DFT results

diamond-cubic carbon, vacancy-mediated boron diffusion on the carbon sublattice, singly negative, unpaired electrons: 2; r2SCAN meta-GGA (remark: this method missed its lab check); migration energy barrier for 3D percolation 4.28 eV
Heusler Ru2TiSn, (110)-oriented surface, top layer Ru2TiSn, then Ru2TiSn; r2SCAN meta-GGA; outward shift δz of outer Ru atoms with respect to mid-slab -0.14 angstrom; outward shift δz of outer Ti atoms with respect to mid-slab -0.13 angstrom; outward shift δz of outer Sn atoms with respect to mid-slab 0.26 angstrom
ZnMgPN3 in Cmc2_1, configurationally random alloy; HSE06 hybrid DFT; calculated energy gap 4.5 eV
Ba6 Nb4 O18 Sn1 in R-3m, lanthanum dopant on a barium site, on the 6c site with fractional coordinates (0, 0, 0.09); r²SCAN with HSE06 band edges (remark: further charges may be stable); PL band width W(300 K) for hole capture by the 0 state 0.64 eV